Calculated properties

crystal & space group & case & method & remark & result \\
\hline
m-hafnium(IV) oxide & - & Ru interstitial defect, lowest formation energy configuration for each q & HSE06 & not checked against measurements & charge-state +1 relaxation volume, Fermi level pinned to the valence band edge 8.8 Å3; relaxation volume of the defect with charge +1, electron chemical potential at the CBM 8.8 Å3 \\
wurtzite AlN & P63mc & interstitial Hf, in the lowest form on its migration path & GGA-PBEsol & a rival form or path lies close; not checked against measurements & charge-state +2 relaxation volume, Fermi level pinned to the valence band edge 22.9 Å3; relaxation volume of the defect with charge +2, electron chemical potential at the CBM 36.1 Å3 \\
alpha-quartz silicon(IV) oxide & P3₂21 & B–C defect pair (B_Si–C_Si), lowest formation energy configuration for each q & HSE06 & not checked against measurements & Ω_rel at q = 0 -9.8 Å3 \\
monoclinic zirconium(IV) oxide & P2₁/c & Mg–H defect pair (Mg_Zr–Hᵢ), lowest formation energy configuration for each q & r²SCAN & the pair may not be bound; not checked against measurements & charge-state -3 relaxation volume, Fermi level pinned to the valence band edge 8.5 Å3; relaxation volume of the defect with charge -3, electron chemical potential at the CBM 8.2 Å3; change in formation energy per unit tensile biaxial strain in the (001) plane for charge state -3 with the Fermi level at the valence band maximum -139 meV/%; strain sensitivity of the charged-state formation energy at the VBM, q = -3, uniaxial tensile stress along [100], signed per unit tensile strain -180 meV/% \\
rhombohedral lanthanum aluminium oxide & - & vacancy–vacancy defect pair (V_O–V_O), lowest formation energy configuration for each q & DD-r²SCAN & rough, as the host's stress is far from linear; a doubtful electronic state; not checked against measurements & charge-state +2 relaxation volume, Fermi level pinned to the valence band edge -0.2 Å3; relaxation volume of the defect with charge +2, electron chemical potential at the CBM -2.9 Å3; change in formation energy per unit tensile biaxial strain in the (001) plane for charge state +2 with the Fermi level at the valence band maximum 34 meV/%; rate of change of the formation energy with uniaxial-stress tensile strain along [100], q = +2, Fermi energy at the valence band edge, lowest value over orientations -16 meV/%; strain coefficient of the formation energy (tension positive) for uniaxial loading along [100] with free lateral relaxation, most positive over orientations, charge +2, Fermi level at EV 41 meV/% \\
4H-carborundum & - & Pt interstitial defect, lowest formation energy configuration for each q & DD-r²SCAN & not checked against measurements & Ω_rel at q = 0 21.9 Å3; biaxial strain coefficient of the formation energy, (001) plane, tensile strain positive, charge state q = 0 -716 meV/%; minimum ∂E_form/∂ε over orientations, uniaxial tension along [100] with lateral relaxation, charge state 0 -363 meV/%; strain sensitivity of the defect formation energy under [100] uniaxial tensile stress, signed maximum over orientations (q = 0) -205 meV/% \\
α-aluminum(III) oxide & R3̄c & Be interstitial defect, lowest-energy structure on the migration pathway & r²SCAN & not checked against measurements & charge-state +2 relaxation volume, Fermi level pinned to the valence band edge 5.1 Å3; relaxation volume of the defect with charge +2, electron chemical potential at the CBM 21.0 Å3 \\
Rh & Fm-3m & interstitial O & r²SCAN & - & relaxation volume V_rel calculated with a supercell of 216 lattice sites 12.5 Å3; d_min(defect–Rh) 1.91 Å; Bader net charge of the oxygen atom forming the defect -0.87 e \\
Si₂N₂O (disilicon dinitride oxide) & Cmc2₁ & Ti-for-Si substitution, lowest formation energy configuration for each q & r²SCAN & not checked against measurements & Ω_rel at q = 0 8.7 Å3; biaxial strain coefficient of the formation energy, (001) plane, tensile strain positive, charge state q = 0 -137 meV/%; dE_f/dε (uniaxial stress ∥ [100], tensile ε > 0, q = 0) -71 meV/% \\
PdAl & P2₁3 & carbon displaced off-center from the palladium lattice site & r²SCAN & - & relaxation volume V_rel calculated with a supercell of 216 lattice sites -2.9 Å3; d_min(defect–Al) 2.10 Å; distance of the C defect atom from the centre of its site 1.08 Å; Bader net charge of the carbon atom forming the defect -2.05 e \\
θ-CuAl2 & I4/mcm & Ga on Al's site & RPBE & not checked against measurements & trace of the relaxation volume tensor 1.1 Å3; biaxial strain coefficient of the formation energy, (001) plane, tensile strain positive -8 meV/%; strain derivative of the defect formation energy under uniaxial tension along [100] -3 meV/% \\
CsCl-type ruthenium monoaluminide & - & Pd-for-Al substitution & r²SCAN & not checked against measurements & trace of the relaxation volume tensor 2.7 Å3; biaxial strain coefficient of the formation energy, (001) plane, tensile strain positive -40 meV/%; strain derivative of the defect formation energy under uniaxial tension along [100] -14 meV/% \\
Zr₃Al & Pm3̄m & Zr-on-Al antisite & r²SCAN & - & relaxation volume V_rel calculated with a supercell of 108 lattice sites 11.8 Å3 \\
HfZrO4 & Pc & interstitial Zn, an ordered alloy, in the lowest form on its migration path & HSE06 & a rival form or path lies close; not checked against measurements & Ω_rel at q = 0 12.0 Å3 \\
wurtzite gallium mononitride & - & Li–O defect pair (Li_Ga–O_N), lowest formation energy configuration for each q & HSEsol & not checked against measurements & charge-state +1 relaxation volume, Fermi level pinned to the valence band edge 2.7 Å3; relaxation volume of the defect with charge +1, electron chemical potential at the CBM 8.6 Å3; change in formation energy per unit tensile biaxial strain in the (001) plane for charge state +1 with the Fermi level at the valence band maximum -109 meV/%; rate of change of the formation energy with uniaxial-stress tensile strain along [100], q = +1, Fermi energy at the valence band edge, lowest value over orientations -59 meV/%; strain coefficient of the formation energy (tension positive) for uniaxial loading along [100] with free lateral relaxation, most positive over orientations, charge +1, Fermi level at EV -3 meV/% \\
NbSi2 & P6222 & Co on Nb's site & r²SCAN & it's magnetic in only some functionals & relaxation volume V_rel calculated with a supercell of 243 lattice sites -7.2 Å3; d_min(defect–Si) 2.54 Å; Bader net charge of the cobalt atom forming the defect -0.01 e; μ_Co of the defect atom (local, > 0 if aligned with the cell moment) 1.00 μ_B \\